According to HSE06 hybrid DFT, the (11-20) rhombohedral MgCd$_2$ZnS$_4$ surface (R3m) (10.0-Å-thick slab) has an IP of 6.68 eV. At the r2SCAN meta-GGA level, tetragonal Re$_2$WNi$_{12}$ (I4/m) shows an average volume per atom of 11.2 A^3/atom. According to DFT (PBEsol), a neutral V$_{\mathrm{W}}$ center in tetragonal TaW$_2$Mo$_3$ (P4/mmm) (relative to the pure elements, supercell of 24 atoms) (remark: doubtful) has a ΔE$_f$ of 4.06 eV. At the PET-OMAD-S+D3(BJ) (machine-learned potential) level, tetragonal Cs$_2$AuBr$_7$ (I4/mmm) shows a VRH shear modulus G of 8.33 GPa, an E$_{VRH}$ of 21.70 GPa, an elastic tensor component C$_{11}$ of 32.03 GPa, an elastic tensor component C$_{12}$ of 27.65 GPa, an elastic tensor component C$_{13}$ of 0.56 GPa and an elastic tensor component C$_{33}$ of 44.35 GPa.